DFT results

When CoRh2Au (space group I-4m2) is calculated with r2SCAN (remark: doubtful: the result may have an error that comes from the set-up or the analysis; without LO-TO splitting), the ω_max(Γ) is 217 cm⁻¹. We ran rVV10 on diindium pentatelluride (In2Te5) (space group C2/m) (+2.25% axial strain in the [010] direction) and found that its frequency of the lowest Γ-point optical mode (negative values denote imaginary frequencies) is 31.85 cm⁻¹. We ran r2SCAN on Ti3Zn2Ga (space group P4/mmm) (-1.5% biaxial strain in the (001) plane) and found that its lattice parameter a is 2.771 Å, its c-axis length is 11.77 Å, its density is 6.319 g/cm3, its nearest-neighbor distance averaged over all atoms is 2.769 Å, its shortest Ti nearest-neighbour distance is 2.767 Å and its maximum first-shell Ti–neighbour separation r_max is 2.781 Å. We ran MACE-MPA-0 (machine-learned potential) on Cd5S3SeTe (space group R3m) and found that its frequency of the lowest Γ-point optical mode (negative values denote imaginary frequencies) is 24.04 cm⁻¹.